Simulation summary

Q: What does DFT (r2SCAN) give for Ca2Ni3PdGe2P2 (space group C2) (on the lattice of Ca2PdRh3Ge2P2)?
A: The electronic DOS in a window of about ±0.2 eV centered on the Fermi energy is 0.559 states/eV per atom.

Task: estimate the DFT (PBEsol) result for Ge3Si4C3 (space group R3m) (+4.5% uniaxial strain along [11-20], other dimensions held).
Answer: electronic DOS in a window of about ±0.2 eV centered on the Fermi energy 0.171 states/eV per atom, strain energy per atom 15.04 meV atom⁻¹ and uniaxial normal stress (compression negative) 7.194 GPa

Q: What does DFT (r2SCAN) give for Mn3Ga4 (space group Immm)?
A: The electronic DOS in a window of about ±0.2 eV centered on the Fermi energy is 0.370 states/eV per atom, the spin polarization ratio near the Fermi energy is -14.42 % and the maximum spin magnetic moment on a single atom is 3.561 μB.

Q: What does DFT (LDA) give for cubic intermetallic HfFe5 (space group F-43m, No. 216) (+2% biaxial strain in the (001) plane)?
A: The electronic DOS in a window of about ±0.2 eV centered on the Fermi energy is 1.139 states/eV per atom, the spin polarization ratio near the Fermi energy is -26.89 %, the maximum spin magnetic moment on a single atom is 2.717 μB, the magnetocrystalline anisotropy per atom (positive favours an easy axis over an easy plane) is -0.028 meV atom⁻¹, the magnetocrystalline anisotropy energy density (positive for an easy axis) is -0.363 MJ/m³ and the mL (most magnetic element) is 0.067 μB.

Task: estimate the optB86b-vdW result for tetragonal osmium aluminum boride OsAl2B2 (space group P4/mbm, No. 127).
Answer: electronic DOS in a window of about ±0.2 eV centered on the Fermi energy 0.248 states/eV per atom

Q: What does DFT (PBEsol) give for monoclinic palladium nickel germanide PdNiGe2 (space group P21/m, No. 11) (-2.4% uniaxial strain along [001])?
A: The electronic DOS in a window of about ±0.2 eV centered on the Fermi energy is 0.312 states/eV per atom, the strain energy per atom is 3.046 meV atom⁻¹ and the uniaxial normal stress (compression negative) is -2.721 GPa.

Q: What does DFT (PBEsol) give for tetragonal ordered Hf0.8Zr0.2Ni (space group P4/mmm, No. 123) (remark: doubtful)?
A: The electronic DOS in a window of about ±0.2 eV centered on the Fermi energy is 0.905 states/eV per atom.

Task: estimate the DFT (r2SCAN) result for tetragonal In4GeS3 (space group I4/mmm, No. 139) (at 0.5 GPa).
Answer: electronic DOS in a window of about ±0.2 eV centered on the Fermi energy 0.253 states/eV per atom

Q: What does OFR2 give for rhombohedral intermetallic Ca4CdSn2 (space group R-3m, No. 166) (at 8 GPa)?
A: The electronic DOS in a window of about ±0.2 eV centered on the Fermi energy is 0.253 states/eV per atom.

Task: estimate the DFT (r2SCAN) result for ScPt6Bi (space group P4/mmm).
Answer: electronic DOS in a window of about ±0.2 eV centered on the Fermi energy 0.418 states/eV per atom

Q: What does rVV10 give for NbSnPtTe6 (space group R3)?
A: The electronic DOS in a window of about ±0.2 eV centered on the Fermi energy is 0.496 states/eV per atom.

Task: estimate the vdW-DF2 result for cubic Zn6NAsBi2 (space group Fm-3m, No. 225).
Answer: electronic DOS in a window of about ±0.2 eV centered on the Fermi energy 0.680 states/eV per atom

Task: estimate the LAK result for tetragonal barium yttrium iron oxide BaYFe2O5 (space group P4/mmm, No. 123) (remark: not the ground state).
Answer: electronic DOS in a window of about ±0.2 eV centered on the Fermi energy 0.129 states/eV per atom, spin polarization ratio near the Fermi energy -88.50 % and maximum spin magnetic moment on a single atom 3.965 μB

Q: What does DFT (PBEsol) give for GdScSi (space group I4/mmm) (+4.5% biaxial strain in the (001) plane, other dimensions held)?
A: The electronic DOS in a window of about ±0.2 eV centered on the Fermi energy is 0.979 states/eV per atom, the spin polarization ratio near the Fermi energy is 6.11 %, the maximum spin magnetic moment on a single atom is 6.972 μB, the strain energy per atom is 44.14 meV atom⁻¹ and the average in-plane stress (tensile positive) is 6.511 GPa.

Task: estimate the DFT (r2SCAN) result for hexagonal yttrium cobalt aluminum silicide Y3CoAl3Si2 (space group P-62m, No. 189).
Answer: electronic DOS in a window of about ±0.2 eV centered on the Fermi energy 0.264 states/eV per atom

Task: estimate the MS-B86bl result for HfTaV2Ge2 (space group P4mm).
Answer: electronic DOS in a window of about ±0.2 eV centered on the Fermi energy 0.363 states/eV per atom